MoVNb2 [F-43m], neutral vanadium vacancy defect (Va_V), 32-site supercell, all Δμ = 0 relative to the elemental phases | HSE06 (remark: doubtful: it includes the strain energy of another functional's geometry) | formation energy E_f: 3.3 eV
Zn7PdCa2 [P-4m2], neutral zinc vacancy defect (VZn) (site 5 of 5), 30-site supercell, all Δμ = 0 relative to the elemental phases | PET-OMat-S (machine-learned potential) | formation energy E_f: 0.7 eV
Cs2CuMnCl6 [I4/mmm], neutral Cs vacancy, 30-atom cell, from the pure elements | r2SCAN+rVV10 (remark: doubtful) | formation energy E_f: 5.1 eV
InAu5 [P2/m], neutral antisite indium on the gold sublattice (InAu) (site 2 of 3), supercell of 36 atoms, under gold-rich conditions | MACE-MPA-0 (machine-learned potential) | formation energy E_f: 0.2 eV
Zr6FeSi2 [P31m], neutral Zr vacancy (14-fold site), 27-atom cell, from the pure elements | PET-OMat-S (machine-learned potential) | formation energy E_f: 2.5 eV
CsClF2 [Pnnm], neutral fluorine vacancy defect (VF), 32-site supercell, all Δμ = 0 relative to the elemental phases | PBEsol | formation energy E_f: 2.4 eV
Pt3Mg2Si [R-3m], neutral antisite magnesium on the silicon sublattice (MgSi), 24-site supercell, all Δμ = 0 relative to the elemental phases | LDA (remark: doubtful: it includes the strain energy of another functional's geometry) | formation energy E_f: 0.6 eV
ordered InAs0.5Sb0.5 [P1], neutral antimony vacancy defect (VSb) (site 1 of 2), 32-site supercell, all Δμ = 0 relative to the elemental phases | r²SCAN | formation energy E_f: 2.6 eV
CuNi2Sb [Fm-3m], neutral copper vacancy defect (VCu), 32-site supercell, all Δμ = 0 relative to the elemental phases | MACE-MPA-0 (machine-learned potential) | formation energy E_f: 0.2 eV
RhRb5SeO2 [P4/mmm], neutral selenium vacancy defect (VSe), 36-site supercell, all Δμ = 0 relative to the elemental phases | HSE06 (remark: doubtful: it includes the strain energy of another functional's geometry) | formation energy E_f: 4.2 eV
Mo2TaSi6 [C222], neutral silicon vacancy defect (VSi) (next to 2 Mo, 5 Si and 3 Ta), 36-site supercell, all Δμ = 0 relative to the elemental phases | r²SCAN | formation energy E_f: 1.9 eV
GaInNAs [Pmm2], neutral gallium vacancy defect (VGa), 32-site supercell, all Δμ = 0 relative to the elemental phases | r²SCAN | formation energy E_f: 1.7 eV